Simulation summary

compound, symmetry, system, theory, calculated band gap [eV]
SrSc2S4, Pnma, -, HSE06, 2.29
CdTeSe2, "P21, monoclinic", ISPIN = 1, HSE06+D3, 1.17
pyrite-type zinc diselenide, "Pa-3, cubic", -, G0W0 with spin-orbit coupling, 1.72
NaRh6Sb4, P-6m2, -, r2SCAN+rVV10, 0.00
anti-PbCl2-type rubidium sulfide, -, -, vdW-DF-cx, 2.20
ordered Mg0.125Zn0.875Se, "F-43m, cubic", -, r²SCAN, 1.94
ScLaS3, "Pnma, orthorhombic", -, DD-r2SCANH with spin-orbit coupling, 2.98
TaTiSbO6, "P-1, triclinic", -, r2SCANh, 3.51
calcium metasilicate (CaSiO3), "Imma, orthorhombic", -, HSE06, 5.99
tetragonal zircon bismuth vanadate, "I41/amd, tetragonal", -, DD-r2SCANH with spin-orbit coupling, 3.96
Sc2Y, "R-3m, rhombohedral", -, r²SCAN, 0.00
ordered Mg0.5Cd0.5O, "R-3m, rhombohedral", -, an optimally tuned hybrid with spin-orbit coupling, 3.56